First-principles data

[r2SCAN] cubic AlNi₂Ti₃ (Fd3̄m, No. 227): shear modulus = 63.6 GPa, Young's modulus = 168 GPa
[r2SCAN] orthorhombic CoCrCeB₆ (Imm2, No. 44): volume = 9.1 Å³/atom
[HSE06] Cu2RhIrRe2S8 (P-1): calculated least direct gap = 1.46 eV, calculated band gap with spin-orbit coupling = 1.39 eV, density = 7.07 g/cm³, energy above competing phases = 73 meV/atom
[r2SCAN+U+rVV10] monoclinic TiO(NO₃)₂ (titanyl nitrate) (P2₁/m, No. 11): formation energy = -1.18 eV/atom